compound, symmetry, case, method, remark, result
wurtzite zinc oxide, -, n-type carriers, PBEsol on HSE06 bands, -, "drift mobility μd at T = 300 K 350 cm²/(V s); weighted mobility μw at 300 K 44 cm²/(V s); diffusion coefficient D at 300 K 9.0 cm²/s; transport relaxation time τ at 300 K 52 fs; acoustic-mode share of the electrical resistance to the nearest 5 per cent 25; PF_max (model, 300 K) 5.4 μW/(cm K²)"
HfZrO4, Cmmm, electrons, PBEsol on HSE06 bands + SOC, The power factor isn't converged with the carriers' mesh of wavevectors, 300 K charge-carrier drift mobility parallel to the a-axis 57 cm²/(V s); b-axis drift mobility (300 K) 4.2 cm²/(V s); drift mobility μc along c at T = 300 K 48 cm²/(V s)
ScAlN2, Pmc21, electrons, PBEsol on HSE06 bands, "Along at least one direction, the mobility isn't converged; The power factor isn't converged with the carriers' mesh of wavevectors", 300 K charge-carrier drift mobility parallel to the a-axis 110 cm²/(V s); b-axis drift mobility (300 K) 82 cm²/(V s); drift mobility μc along c at T = 300 K 45 cm²/(V s)